{"formula": "zero-bias MIM junction of FE ZrO2(001) (Pca2_1) with Mo(110) on both sides", "case": "8 cation planes thick, bcc Mo strained to fit the film, abrupt single-domain model, polarization counted from cubic fluorite, with 1/2 N added for each outermost cation at its top interface, at the bottom electrode", "xc": "r2SCAN+rVV10", "remark": "this method missed its lab check; includes any change in the interface's bonding", "electron barrier with polarization pointing away from the electrode minus that with it pointing toward the electrode [eV]": -0.08, "effective screening length of the electrodes [Å]": -0.007}
{"formula": "a shorted capacitor of wurtzite Al0.67Sc0.33N (0001) between Pt(111) electrodes", "case": "8 cation planes thick, ordered alloy with zigzag chains of the rarer cation, fcc Pt strained to fit the film, abrupt single-domain model, with Ru in place of the metal of the electrode's first plane at its top interface, at the bottom electrode", "xc": "RPBE on r2SCAN+rVV10 geometries", "remark": "the same calculation in r2SCAN+rVV10 missed its lab check; an electrode reconstructed; includes any change in the interface's bonding", "electron barrier with polarization pointing away from the electrode minus that with it pointing toward the electrode [eV]": -0.40}
{"formula": "short-circuited TiN(111)/Hf0.5Zr0.5O2(001)/TiN(111) capacitor with a polar Pca2_1 film and N-terminated electrodes", "case": "8 cation planes thick, ordered alloy, rock-salt TiN strained to fit the film, abrupt single-domain model, polarization counted from cubic fluorite, with 1/2 O added for each outermost cation at its top interface, at the top electrode", "xc": "PBEsol with a finer k-mesh on r2SCAN+rVV10 geometries", "remark": "the same calculation in r2SCAN+rVV10 missed its lab check; an electrode reconstructed; includes any change in the interface's bonding", "electron barrier with polarization pointing away from the electrode minus that with it pointing toward the electrode [eV]": 0.43}
{"formula": "short-circuited metal-insulator-metal stack (metal: Pt(111), insulator: wurtzite AlN(0001))", "case": "8 cation planes thick, fcc Pt strained to fit the film, abrupt single-domain model, with 1 N removed and 1 O added for each outermost cation at its top interface, at the bottom electrode", "xc": "r2SCAN+rVV10", "remark": "this method missed its lab check; an electrode reconstructed; includes any change in the interface's bonding", "electron barrier with polarization pointing away from the electrode minus that with it pointing toward the electrode [eV]": -0.09, "effective screening length of the electrodes [Å]": -0.003}